## orthorhombic Cu2 O3 Si1 (Pmmn)
r2SCAN+U+rVV10 results
formation energy per atom: -1.63 eV atom⁻¹

## hexagonal Cu1 La2 Si3 (P-6m2)
r²SCAN results
formation energy per atom: -0.71 eV atom⁻¹